First-principles data

## the transition state of the gas-phase addition WOF4 + SiH4 → WH(SiH3O)F4, singlet path
ωB97X-D3(BJ) results
length of the Si-H bond being cleaved: 1.75 Å
Si-H Mayer bond order (breaking bond): 0.42
W···H separation in the nascent bond: 1.83 Å
Mayer bond order (MBO) of the W–H bond being formed: 0.52
Si···O separation in the nascent bond: 1.93 Å
Mayer bond order (MBO) of the Si–O bond being formed: 0.55

## Ca3Ag2Al7 in R-3m, rhombohedral, r2SCAN-optimized geometry
PBEsol + Boltzmann transport with a constant relaxation time results
remark: the same calculation in r2SCAN missed its lab check on Hall coefficients for a constant mean free path; the mean Hall coefficient's sign depends on the scattering that is assumed
ordinary RH at 295 K (H ∥ a, low-field limit, negative if electron-like): -0.851 ×10⁻¹⁰ m³/C
ordinary Hall resistivity per unit field ρH/B at 295 K for weak B along c (negative for electron-like conduction): 1.68 ×10⁻¹⁰ m³/C
low-field ordinary Hall constant at 295 K, averaged over field directions (positive if hole-like): -0.008 ×10⁻¹⁰ m³/C

## non-crystalline In–Ga–Zn oxide with [In]:[Ga]:[Zn] = 2:2:1, O atom (bonded to 2 In and 2 Ga at 1.89 to 2.39 Å), defect-free, melt-quenched sample 2
r2SCAN meta-GGA results
remark: such values missed their lab check; a learned potential made the glass
¹⁷O quadrupole coupling C_Q (eQV_zz/h): 2.81 MHz
EFG asymmetry parameter η: 0.78

## amorphous Al2O3 with 7.2 OH/nm², reaction C8H17S* + H* → OctSH at a full inhibitor layer of 1-octanethiol (bound by OctSH + OH* → C8H17S* + H2O; 4.5 per nm²), A = 1.11 nm² per cell
transition-state theory on rev-vdW-DF2//r2SCAN+rVV10 results
remark: r2SCAN+rVV10 missed its lab check on layers' densities and losses; one patch of a glass that a learned potential made; the loss may only thin the layer; the saddle may be that of another motion; the slab has a lower form
log10 of the net rate per site in s⁻¹ at 150 °C, for this reaction in the absence of competing ones: -0.1
log10 of the net rate per site in s⁻¹ at 250 °C, for this reaction in the absence of competing ones: 2.6
log10 of the net rate per site in s⁻¹ at 350 °C, for this reaction in the absence of competing ones: 4.3
log10 of the net rate per site in s⁻¹ at 450 °C, for this reaction in the absence of competing ones: 5.6